Calculated properties

(111) face of silicon with F at a coverage of 5.2 nm⁻² substituting for H in an original termination of one H per outermost atom, recoil ejection of SiF from the surface, one run with SiF recoiling as a unit at an initial 7.459 eV along the outward normal, bound to the surface by 3 Si–Si bonds, its Si starting 1.62 Å below the uppermost atom, 1.15 nm² supercell at 0 K / r2SCAN molecular dynamics / SiF restoring force (t = 10.3 fs) 3.64 eV/Å / SiF restoring force (t = 20.8 fs) 4.72 eV/Å / SiF restoring force (t = 34.3 fs) 2.68 eV/Å / SiF restoring force (t = 52.3 fs) 1.03 eV/Å / SiF restoring force (t = 76.3 fs) 1.09 eV/Å / SiF restoring force (t = 106.3 fs) 0.58 eV/Å